Q: What does PET-OMat-S (machine-learned potential) give for ZrTiNbN₃ (space group P312, trigonal)?
A: The shear modulus (VRH average) is 122.1 GPa, the Hill-averaged Young's modulus is 314.6 GPa, the elastic tensor component C11 is 386.2 GPa, the elastic tensor component C12 is 126.6 GPa, the elastic tensor component C13 is 191.5 GPa and the elastic tensor component C33 is 478.2 GPa.